We ran PBEsol on HSE06 geometries on Pt substituting for Si (PtSi) in beta-silicon nitride (charge -3, spin 1/2, about C1 symmetry, nucleus: N with 3 Si at 1.70 to 1.82 Å, 3.02 Å from the atom with the most spin) and found that its isotropic hyperfine parameter A_iso of ¹⁴N is 4.12 MHz, its axial part b of the ¹⁴N hyperfine interaction (A∥ = a_iso + 2b) is 0.61 MHz, its e²Qq/h (¹⁴N) is -1.88 MHz and its net unpaired spin inside the atomic Voronoi polyhedron is 0.013 electrons.

We ran PBEsol on HSE06 geometries on F on N's site in wurtzite GaN in P63mc (charge +1, spin 1/2, about Cs symmetry, nucleus: N with 4 Ga at 1.94 to 1.95 Å, 1.95 Å from the atom with the most spin) (remark: this charge is never the stable one) and found that its isotropic hyperfine parameter A_iso of ¹⁴N is 28.0 MHz, its axial part b of the ¹⁴N hyperfine interaction (A∥ = a_iso + 2b) is 2.83 MHz, its e²Qq/h (¹⁴N) is -0.20 MHz and its net unpaired spin inside the atomic Voronoi polyhedron is 0.066 electrons.

We ran r2SCAN on HSE06 geometries on an Al interstitial (Al_i) in w-aluminum nitride (charge 0, spin 1/2, about Cs symmetry, nucleus: N with 4 Al at 1.85 to 1.90 Å, 3.65 Å from the atom with the most spin) (remark: in a test radical the isotropic part was over 25% off the all-electron value) and found that its isotropic hyperfine parameter A_iso of ¹⁴N is 32.7 MHz and its axial part b of the ¹⁴N hyperfine interaction (A∥ = a_iso + 2b) is 2.84 MHz.

We ran DD-PBE0 on HSE06 geometries on B on Si's site next to interstitial H in Si2N2O in Cmc21 (charge +1, spin 1/2, about C1 symmetry, nucleus: N with 1 B at 1.52 Å and 2 Si at 1.73 to 1.74 Å, 2.57 Å from the atom with the most spin) and found that its isotropic hyperfine parameter A_iso of ¹⁴N is 3.32 MHz, its axial part b of the ¹⁴N hyperfine interaction (A∥ = a_iso + 2b) is 3.22 MHz, its e²Qq/h (¹⁴N) is -2.24 MHz and its net unpaired spin inside the atomic Voronoi polyhedron is 0.057 electrons.

When N substituting for O next to C substituting for O (NO–CO) in alpha-aluminium oxide in R-3c (charge 0, spin 1/2, about C1 symmetry, nucleus: N with 1 C at 1.54 Å and 3 Al at 1.84 to 1.95 Å, part of the defect, 1.54 Å from the atom with the most spin) is calculated with HSE, the isotropic hyperfine parameter A_iso of ¹⁴N is 0.88 MHz, the axial part b of the ¹⁴N hyperfine interaction (A∥ = a_iso + 2b) is 4.86 MHz, the e²Qq/h (¹⁴N) is 4.13 MHz, the EFG asymmetry parameter η is 0.51, the net unpaired spin inside the atomic Voronoi polyhedron is 0.079 electrons and the site-projected net spin of s character (PAW sphere) is 0.001 electrons.

When a C vacancy next to N substituting for C (VC–NC) in 4H-silicon carbide in P63mc (4H polytype, charge 0, spin 1/2, on the hexagonal site of C and the quasi-cubic site of C, about Cs symmetry, nucleus: N with 3 Si at 1.79 to 1.80 Å, part of the defect, 3.62 Å from the atom with the most spin) is calculated with DD-PBE0 on HSE06 geometries, the isotropic hyperfine parameter A_iso of ¹⁴N is -1.98 MHz, the axial part b of the ¹⁴N hyperfine interaction (A∥ = a_iso + 2b) is -0.16 MHz, the e²Qq/h (¹⁴N) is -1.84 MHz and the net unpaired spin inside the atomic Voronoi polyhedron is -0.004 electrons.

When H in an interstitial position next to N substituting for O (H_i–N_O) in β-gallia in C2/m (charge +1, spin 1/2, on the O site with 3 Ga at a mean 1.87 Å, about C1 symmetry, nucleus: N with 3 Ga at 1.87 to 1.96 Å, part of the defect and with the most spin) is calculated with HSE (remark: this charge is never the stable one), the isotropic hyperfine parameter A_iso of ¹⁴N is 33.9 MHz, the axial part b of the ¹⁴N hyperfine interaction (A∥ = a_iso + 2b) is 41.4 MHz, the e²Qq/h (¹⁴N) is 4.16 MHz, the EFG asymmetry parameter η is 0.12, the net unpaired spin inside the atomic Voronoi polyhedron is 0.885 electrons and the site-projected net spin of s character (PAW sphere) is 0.023 electrons.

We ran PBEsol on HSE06 geometries on N substituting for O next to Ga substituting for Si (NO–GaSi) in α-quartz silicon dioxide in P3221 (charge 0, spin 1, about C1 symmetry, nucleus: N with 1 Si at 1.77 Å and 1 Ga at 2.00 Å, part of the defect and with the most spin) and found that its isotropic hyperfine parameter A_iso of ¹⁴N is 18.9 MHz, its axial part b of the ¹⁴N hyperfine interaction (A∥ = a_iso + 2b) is -20.1 MHz, its e²Qq/h (¹⁴N) is -4.37 MHz and its net unpaired spin inside the atomic Voronoi polyhedron is 1.687 electrons.